DFT results

r²SCAN+rVV10 predicts that the Zn3AsTe2 (100) surface in Cmc2_1 has a surface energy of 0.46 J/m2.
r²SCAN+rVV10 gives the Bi2O3 (110) surface in Fd-3m a surface energy of 0.32 J/m2.
DFT (r2SCAN) gives the (10-13) surface of NdBeB2ON3 in P31c a surface energy of 1.60 J/m2.
r²SCAN+rVV10 gives the CuAu-ordered CuAlSe2 (001) surface a surface energy of 0.49 J/m2.
DFT (r2SCAN) gives the ScTa4C4 (100) surface in I4/m a surface energy of 2.51 J/m2.
DFT (r2SCAN) gives the VTcSi4 (111) surface in Cmmm a surface energy of 2.18 J/m2.
DFT (r2SCAN) predicts that the (112) surface of BaRhPdInSn in P4/nmm has a surface energy of 0.85 J/m2.
DFT (r2SCAN) gives the MgZn2Te3 (33-1) surface in Cc a surface energy of 0.33 J/m2.